Computed values

Within HSE, Au₂Pd (space group C2/m, No. 12) is found to have a calculated VBM–CBM gap of 0.00 eV.
Within BEEF-vdW, ZnAgZr (space group P6̄2m, No. 189) (+1.2% shear strain between [0001] and [1-100]) is found to have a calculated VBM–CBM gap of 0.00 eV.
Within HISS, FeCo3Pt (space group P21/m) (-0.75% biaxial strain in the (001) plane) is found to have a calculated VBM–CBM gap of 0.00 eV.
HfSr₃GeO₇ (space group I4mm, No. 107) was studied in HSE, where its calculated VBM–CBM gap equals 4.38 eV.
C₂Cl₆Se (space group P2₁/m, No. 11) (at 3 GPa) was studied in evGW0@r2SCAN, where its calculated VBM–CBM gap equals 3.34 eV.
Within PBE0, Cd3HgSe4 (space group Pm) is found to have a calculated VBM–CBM gap of 1.76 eV.
Zn₂Hg₂MgTe₅ (space group Imm2, No. 44) was studied in TASK, where its calculated VBM–CBM gap equals 1.15 eV.
Within vdW-DF3-opt1, Sc₂CI₂ (space group P3̄m1, No. 164) (-1% biaxial strain in the (0001) plane) is found to have a calculated VBM–CBM gap of 0.00 eV.
Al₃Ga₂NP₄ (space group R3m, No. 160) was studied in PBE0-1/3, where its calculated VBM–CBM gap equals 2.30 eV.
PbCaSeO₆ (space group P312, No. 149) was studied in PBEsol+U, where its calculated VBM–CBM gap equals 1.45 eV.
CaYSe2 (space group R-3m) was studied in HSE, where its calculated VBM–CBM gap equals 0.00 eV.
Within HSEsol, potassium bicarbonate (space group P1̄, No. 2) is found to have a calculated VBM–CBM gap of 6.96 eV.